Compound; Symmetry; Case; Functional; Remark; Result
OH-terminated m-HfO₂(001) (7.6 bridging OH nm⁻²); -; N atom (bonded to N) of intact adsorbed N2O, adsorption density 0.95 nm⁻²; r2SCAN ΔSCF on r2SCAN+rVV10 geometries; "its lab check passed, but had no case like this; less sure, as electrons probably drifted into a level that the hole pulls down"; N 1s BE (vs. E_vac of the adsorbate-free surface, one-point calibration to experiment) 407.34 eV
H₃O⁺-assisted hydrolysis of In(OH)₂(H₂O)–NH₂ (a cluster mimicking InN) at the In–N bond in water; -; 3 additional explicit water molecules, 1 M etchant, hydrolysis; r2SCAN-D4/SMD//B3LYP-D4; "this method missed its lab check; the metal has fewer neighbors than in many solids, so may react far more easily than its film; the metal may hold too few waters; ωB97M-V's barriers on metals are below measured ones"; "activation free energy at 25 °C (largest rise from the reactants or any earlier minimum) 57.9 kJ/mol; common logarithm of the transition-state theory (TST) rate per bond per second in 1 molar etchant at 25 °C 2.7"
V_N near the SiO₂/Si₃N₄ interface; -; 0.7 Å deep in a-Si₃N₄, measured from interface 1; DFT-HSE06; "one site in one model; the defect moves or rebonds away from this site; this method missed its lab check"; E_t − E_v (+1/-1), a-Si₃N₄ 3.11 eV
TaN(0001) (θ phase), NH-terminated with every next-layer N site filled by NH; -; "reaction N-Ta(NtBu)(NEt2)2* + H → N-Ta(NtBu)(NEt2)(NEtCHMe)* + H2 (hydrogen abstraction by a radical; following N-H* + Ta(NtBu)(NEt2)3 → N-Ta(NtBu)(NEt2)2* + HNEt2; the grafted Ta is bonded to one N of the surface), 0.89 nm² slab cell"; rev-vdW-DF2//r2SCAN+rVV10; "not checked against measurements; its electronic state is in doubt; no saddle was found; the path ends above the lowest product, and the step's own rise may be far lower"; overall reaction barrier, maximum energy rise from any state to a subsequent state, including product desorption 0.04 eV
wurtzite GaN; P63mc; Fe on Ga's site next to Mg on Ga's site, charge -1, spin 5/2, about Cs symmetry, nucleus: Ga with 4 N at 1.94 to 1.95 Å, 3.19 Å from the atom with the most spin, mean of 2 alike; DD-PBE0 on HSE06 geometries; the isotropic part lacks core polarization; "⁶⁹Ga isotropic hyperfine coupling 7.21 MHz; axial hyperfine coupling constant b of ⁶⁹Ga (with A∥ = a + 2b) 0.95 MHz"
carbon (C); Fd3̄m; (V_C + Mg_C) complex, charge -2, spin 1, about D3d symmetry, nucleus: C with 4 C at 1.53 to 1.55 Å, 2.42 Å from the atom with the most spin, mean of 12 alike; DD-PBE0 on HSE06 geometries; -; "isotropic ¹³C hyperfine coupling constant 5.42 MHz; ¹³C anisotropic hyperfine parameter b (A∥ = a + 2b) 1.16 MHz; atomic spin population (Voronoi partitioning) 0.015 electrons"
Cu diffusion along the coincidence interface of Ir(111) with Ti-terminated TiN(111); -; matched at 16:13 surface cells, rotated by 13.9°, TiN strained by 0.8% and 0.8%; DFT-PBEsol; "the same calculation in r2SCAN missed its lab check; an idealized interface"; relative energy of substitutional Cu, referenced to the most stable Cu state there 0.00 eV
O at an interstitial site near the interface between (0001)-oriented 4H-SiC and its Al₂O₃ overlayer; -; 0.4 Å into the amorphous Al2O3 from interface 2, the C face, (000-1), of 4H-SiC against Al2O3, bonded to 3 Si at charge +2, bonded to 2 Al + 1 C at charge -2; DFT-r2SCAN; "one site in one model; includes a wider rearrangement of the stack; the defect moves or rebonds away from this site; its depth differs with its charge; the same calculation in HSE06 missed its lab check"; disproportionation energy U_eff for 2 D^q → D^(q+1) + D^(q−1), q = +1 -0.58 eV
gaseous SeMe(SMe); -; name: (methanethiolato)(methyl)selenium; G0W0@ωB97X-D3(BJ)//ωB97X-D3(BJ); -; "E_B of occupied level 7 (numbered from the HOMO, degenerate levels grouped) 15.2 eV; E_B of occupied level 8 (numbered from the HOMO, degenerate levels grouped) 19.0 eV"
amorphous gallium zinc oxide with an atomic Ga:Zn ratio of 5:1; -; "Ga atom (with a share of the trapped electrons; neighbours O at 1.89, 1.90, 1.95 and 2.10 Å; nearest metal Ga at 2.38 Å; 1.45 Å from the defect) at an O vacancy with one H 3.9 Å away (charge -1; as H on metal; the missing O was bonded to 2 Ga and 2 Zn; the metals nearest to the vacant site are Ga at 1.4 Å, Ga at 1.7 Å, Ga at 2.1 Å, Ga at 3.0 Å and Ga at 3.6 Å)"; r2SCAN ΔSCF; "not checked against measurements; a learned potential made the glass; metals trap two of the electrons; without the cell's charged background, about 0.2 eV higher per unit of positive charge"; Ga 2p core-level binding energy shift relative to the Ga average in the defect-free film -0.84 eV
reactant complex of the gas-phase protolysis WOF₄ + CH₃CH(CH₃)OH → WO(CH₃CH(CH₃)O)F₃ + HF; -; calculated as a singlet; PBE0-D3(BJ)//ωB97X-D3(BJ); not checked against measurements; enthalpy change from the free reactants at 298 K -86.5 kJ/mol
gaseous Sb(SMe)3; -; name: tris(methanethiolato)antimony; binary-encounter-Bethe (BEB) theory on Hartree-Fock orbitals with an ωB97M-V threshold; not checked against measurements; "σ_ion (total, electron impact, 70 eV) 24.1 Å²; σ_ion (total, electron impact, 100 eV) 22.7 Å²; σ_ion (total, electron impact, 200 eV) 17.1 Å²; σ_ion (total, electron impact, 500 eV) 9.62 Å²; σ_ion (total, electron impact, 1000 eV) 5.73 Å²"